According to r2SCAN+rVV10, C8H5NiS3Se2 (space group P21) has a minimum carbon–hydrogen bond distance d_min of 1.08 angstrom, a shortest C–C distance of 1.36 angstrom, a minimum carbon–sulfur bond distance d_min of 1.66 angstrom, a minimum carbon–selenium bond distance d_min of 1.87 angstrom and a minimum nickel–carbon bond distance d_min of 2.07 angstrom. According to r2SCAN, YMg4Cu2 (space group P42/mnm) has a minimum magnesium–copper bond distance d_min of 2.70 angstrom and a minimum yttrium–copper bond distance d_min of 2.94 angstrom. At the r2SCAN level, Sc2V4Cu3C3 (space group C2/c) shows a minimum vanadium–carbon bond distance d_min of 1.97 angstrom, a minimum scandium–carbon bond distance d_min of 2.31 angstrom and a shortest Cu–Cu distance of 2.58 angstrom. At the r2SCAN+rVV10 level, orthorhombic As₂La₄SSe (space group Imma, no. 74) shows a minimum lanthanum–arsenic bond distance d_min of 3.01 angstrom, a minimum lanthanum–sulfur bond distance d_min of 3.03 angstrom and a minimum lanthanum–selenium bond distance d_min of 3.07 angstrom. At the r2SCAN+rVV10 level, trigonal BiCl₆KSr (space group P-31c, no. 163) shows a minimum bismuth–chlorine bond distance d_min of 2.72 angstrom, a minimum strontium–chlorine bond distance d_min of 2.89 angstrom and a minimum potassium–chlorine bond distance d_min of 3.11 angstrom. At the r2SCAN+rVV10 level, triclinic C₁₈H₁₀Cl₂N₂O₂ (space group P-1, no. 2) shows a minimum hydrogen–nitrogen bond distance d_min of 1.03 angstrom, a minimum carbon–hydrogen bond distance d_min of 1.08 angstrom, a minimum carbon–oxygen bond distance d_min of 1.24 angstrom, a shortest C–C distance of 1.38 angstrom, a minimum carbon–nitrogen bond distance d_min of 1.38 angstrom and a minimum carbon–chlorine bond distance d_min of 1.74 angstrom. At the r2SCAN level, orthorhombic HfIr₆Zn₅ (space group Cmmm, no. 65) shows a minimum iridium–zinc bond distance d_min of 2.57 angstrom and a minimum hafnium–iridium bond distance d_min of 2.68 angstrom. At the r2SCAN level, trigonal CNSiTi₃ (space group P-3m1, no. 164) shows a minimum titanium–carbon bond distance d_min of 2.08 angstrom, a minimum titanium–nitrogen bond distance d_min of 2.10 angstrom and a minimum titanium–silicon bond distance d_min of 2.66 angstrom. According to r2SCAN, hexagonal BCo₄La (space group P6/mmm, no. 191) has a minimum cobalt–boron bond distance d_min of 2.06 angstrom, a shortest Co–Co distance of 2.46 angstrom and a minimum lanthanum–cobalt bond distance d_min of 2.95 angstrom. At the r2SCAN+U level, monoclinic O₇Ti₄ (space group C2/m, no. 12) shows a minimum titanium–oxygen bond distance d_min of 1.79 angstrom. At the r2SCAN+U level, monoclinic Br₂F₃Pu₂ (space group C2/m, no. 12) shows a minimum plutonium–fluorine bond distance d_min of 2.42 angstrom and a minimum plutonium–bromine bond distance d_min of 3.07 angstrom. At the r2SCAN+rVV10 level, monoclinic C₄H₈B₈N₂ (space group C2/c, no. 15) shows a minimum carbon–nitrogen bond distance d_min of 1.15 angstrom, a minimum hydrogen–boron bond distance d_min of 1.18 angstrom and a shortest C–C distance of 1.42 angstrom. At the r2SCAN level, Ta6Fe7 (space group R-3m) shows a shortest Fe–Fe distance of 2.44 angstrom, a shortest Ta–Ta distance of 2.58 angstrom and a minimum tantalum–iron bond distance d_min of 2.72 angstrom. According to r2SCAN, BaRhZn3 (space group Pm-3m) has a minimum rhodium–zinc bond distance d_min of 2.43 angstrom and a minimum barium–zinc bond distance d_min of 3.44 angstrom. According to r2SCAN+U+rVV10, K2VBr4F2 (space group I4/mmm) has a minimum vanadium–fluorine bond distance d_min of 1.76 angstrom, a minimum vanadium–bromine bond distance d_min of 2.53 angstrom and a minimum potassium–bromine bond distance d_min of 3.37 angstrom. At the r2SCAN+rVV10 level, C2H10CeCl3O3 (space group P-1) shows a minimum hydrogen–oxygen bond distance d_min of 0.97 angstrom, a minimum hydrogen–carbon bond distance d_min of 1.09 angstrom, a minimum hydrogen–chlorine bond distance d_min of 2.08 angstrom and a minimum cerium–oxygen bond distance d_min of 2.48 angstrom. At the r2SCAN level, tetragonal AuRu₄Sc₅ (space group P4/mmm, no. 123) shows a minimum scandium–ruthenium bond distance d_min of 2.70 angstrom and a minimum scandium–gold bond distance d_min of 2.92 angstrom. According to r2SCAN, Ba2Ir2Ga2B (space group C2/m) has a minimum iridium–boron bond distance d_min of 1.93 angstrom, a minimum iridium–gallium bond distance d_min of 2.47 angstrom and a minimum barium–boron bond distance d_min of 3.10 angstrom. At the r2SCAN+rVV10 level, monoclinic HIO₂Pb₂ (space group C2/m, no. 12) shows a minimum oxygen–hydrogen bond distance d_min of 0.97 angstrom, a minimum lead–oxygen bond distance d_min of 2.26 angstrom and a minimum hydrogen–iodine bond distance d_min of 2.55 angstrom. According to r2SCAN, Rh2MnGa (space group P4/mmm) has a minimum rhodium–gallium bond distance d_min of 2.61 angstrom and a minimum rhodium–manganese bond distance d_min of 2.61 angstrom. At the r2SCAN+rVV10 level, C38H24Co2N6O10 (space group P-1) shows a minimum nitrogen–hydrogen bond distance d_min of 1.02 angstrom, a minimum hydrogen–carbon bond distance d_min of 1.08 angstrom, a minimum carbon–oxygen bond distance d_min of 1.23 angstrom, a minimum nitrogen–carbon bond distance d_min of 1.34 angstrom, a shortest C–C distance of 1.38 angstrom and a minimum cobalt–oxygen bond distance d_min of 1.98 angstrom. According to r2SCAN, monoclinic AgAsBiO₅ (space group C2/c, no. 15) has a minimum arsenic–oxygen bond distance d_min of 1.70 angstrom, a minimum bismuth–oxygen bond distance d_min of 2.12 angstrom and a minimum silver–oxygen bond distance d_min of 2.22 angstrom. At the r2SCAN level, monoclinic Au₃CrPd₆ (space group P2₁/m, no. 11) shows a minimum chromium–palladium bond distance d_min of 2.64 angstrom, a minimum palladium–gold bond distance d_min of 2.73 angstrom and a shortest Pd–Pd distance of 2.73 angstrom. According to r2SCAN+rVV10, monoclinic BiCa₂F (space group P2₁/c, no. 14) has a minimum calcium–fluorine bond distance d_min of 2.27 angstrom and a minimum calcium–bismuth bond distance d_min of 3.18 angstrom. According to r2SCAN, tetragonal CoPt₃Sc₄ (space group I4/mmm, no. 139) has a minimum scandium–platinum bond distance d_min of 2.75 angstrom and a minimum scandium–cobalt bond distance d_min of 2.81 angstrom. At the r2SCAN+rVV10 level, tetragonal In₂PSb (space group I-42d, no. 122) shows a minimum indium–phosphorus bond distance d_min of 2.57 angstrom and a minimum indium–antimony bond distance d_min of 2.81 angstrom. At the r2SCAN level, NiAu8Zn2 (space group C2/m) shows a minimum gold–zinc bond distance d_min of 2.71 angstrom and a minimum nickel–gold bond distance d_min of 2.71 angstrom. According to r2SCAN+rVV10, monoclinic C₁₄H₈N₆O₂ (space group P2₁/c, no. 14) has a minimum carbon–hydrogen bond distance d_min of 1.08 angstrom, a minimum carbon–nitrogen bond distance d_min of 1.32 angstrom and a minimum carbon–oxygen bond distance d_min of 1.36 angstrom. According to r2SCAN, SrPd5P3 (space group Cmcm) has a minimum palladium–phosphorus bond distance d_min of 2.27 angstrom and a minimum strontium–phosphorus bond distance d_min of 3.29 angstrom. At the r2SCAN+U level, rhombohedral LiMoO₂ (space group R-3m, no. 166) shows a minimum molybdenum–oxygen bond distance d_min of 2.14 angstrom and a minimum lithium–oxygen bond distance d_min of 2.19 angstrom. According to r2SCAN, Y2CoC4 (space group Ibam) has a shortest C–C distance of 1.35 angstrom, a minimum cobalt–carbon bond distance d_min of 1.93 angstrom and a minimum yttrium–carbon bond distance d_min of 2.40 angstrom. According to r2SCAN+rVV10, rhombohedral Fr₄HgSb₂ (space group R-3m, no. 166) has a minimum mercury–antimony bond distance d_min of 2.66 angstrom, a minimum francium–antimony bond distance d_min of 3.85 angstrom and a minimum francium–mercury bond distance d_min of 3.98 angstrom.